[rigid-ion Morse (force field)] Ba₃O₉Ti₂Zr in Cmmm, no. 65, -1.5% uniaxial strain along [100]: energy difference ΔE with respect to the unstrained lattice = 2.519 meV atom⁻¹, σ_uniaxial (tensile > 0) = -4.033 GPa
[r2SCAN] InAlP2 in P-4m2: calculated band-gap energy = 1.9 eV; vs experiment: Al0.5In0.5P (alloy, F-43m): smallest direct gap = 2.61 eV (film, 6e+17 carriers per cm³, p-type cladding layer in laser structure, photoreflectance)